Calculated properties

Crystal & Method & Remark & Relative energy of substitutional Ag, referenced to the most stable Ag state there [eV] & ΔE(Ag_Rh–V_Rh) vs. the lowest-energy Ag configuration there [eV] \\
\hline
silver diffusing through bulk rhodium & r²SCAN & this method missed its lab check & 0.00 & 1.62 \\